According to r2SCAN, ScIr₂Si₄ [No. 62] has an average partial charge on scandium by Bader partitioning of 1.57 e, an average partial charge on iridium by Bader partitioning of -2.35 e and an average partial charge on silicon by Bader partitioning of 0.78 e.
According to r2SCAN, Y₂ZnRhO₆ [No. 14] has a second-order elastic constant C46 of 3.6 GPa.